Simulation summary

- In2Co3Mg [P4/mmm, No. 123]: DFT (r2SCAN) ρλ along the worst axis 29.3 ×10⁻¹⁶ Ω m²
- Ac2HgO2S2 [P-3m1]: r2SCAN+rVV10 average Bader volume of Hg 34.7 Å^3, average Bader volume of Ac 23.2 Å^3, average Bader volume of O 16.6 Å^3, average Bader volume of S 32.3 Å^3
- C16H17N3O4 [P-1, No. 2]: hybrid DFT (HSE06) computed energy gap 2.60 eV
- C6H14N4O6 [P21/c, No. 14]: r2SCAN+rVV10 electron occupation of the 2p subshell per carbon atom 2.1, C 2p-band center vs. VBM (occupied states) -5.37 eV, electron occupation of the 1s subshell per hydrogen atom 0.5, H 1s-band center vs. VBM (occupied states) -6.02 eV, electron occupation of the 2p subshell per oxygen atom 4.6, O 2p-band center vs. VBM (occupied states) -3.67 eV
- Zn4La5Ca [P4/mmm, No. 123]: DFT (r2SCAN) plasma frequency ωp 2.80 eV, rms electron group velocity at EF 3.16 ×10⁵ m/s, ρλ 25.3 ×10⁻¹⁶ Ω m², min. plasma freq. 0.91 eV, max. plasma freq. 3.36 eV, product of bulk resistivity and mean free path (ρ0λ) along the optimal axis 17.9 ×10⁻¹⁶ Ω m²
- Al4Pt13Y6 [Im-3m, No. 229]: DFT (r2SCAN) real part of the relative permittivity at 633 nm -3.2, imaginary part of the dielectric function at 633 nm 14
- NbBi2AgO6 [P21/c, No. 14]: DFT (r2SCAN) pressure derivative of the band gap -19.6 meV/GPa, computed volume deformation potential of the band gap aV 1.30 eV, computed derivative of the smallest direct gap with respect to ln V 1.65 eV, bulk modulus 66.2 GPa
- Mg15Si [P-6m2, No. 187]: DFT (r2SCAN) ⟨q_Bader⟩(Si) -2.89 e
- D019 MgCd3 [P63/mmc]: DFT (r2SCAN) ρλ along the worst axis 13.4 ×10⁻¹⁶ Ω m²
- AuTlI3 [C2/m, No. 12]: r2SCAN + SOC valence-band spin splitting 0.00 meV, valence-band spin-splitting constant 0.00 eV Å, spin splitting of the conduction band 0.00 meV, spin-splitting parameter α of the conduction band 0.00 eV Å
- Er2Mo3O10(SeO3)2·H2O [P21/m, No. 11]: DFT (r2SCAN) heat of formation -2.10 eV atom⁻¹
- CaI2 (calcium iodide) [P-3m1, No. 164]: r2SCAN+rVV10 effective hole mass parallel to the ab plane 2.0 m_0, hole effective mass along [001] 0.43 m_0
- Ga3ZnON3 [P1, No. 1]: DFT (r2SCAN) stiffness coefficient c24 0.5 GPa, stiffness coefficient c25 -0.4 GPa, stiffness coefficient c26 0.1 GPa, stiffness coefficient c34 0.3 GPa, stiffness coefficient c35 1.7 GPa, stiffness coefficient c36 0.3 GPa
- ReScNa2O6 [R-3, No. 148]: hybrid DFT (HSE06) computed minimum direct band gap 2.92 eV, computed electronic band gap Eg with SOC included 2.85 eV, computed minimum direct band gap with spin-orbit coupling 2.85 eV
- Y4SbSe3 [Cmmm, No. 65]: r2SCAN+rVV10 reflectance trough wavelength 540 nm, reflectance at the dip 19 %
- RuS3Cl8 [P-1, No. 2]: r2SCAN + SOC valence-band spin splitting 0.00 meV, valence-band spin-splitting constant 0.00 eV Å, spin splitting of the conduction band 0.00 meV, spin-splitting parameter α of the conduction band 0.00 eV Å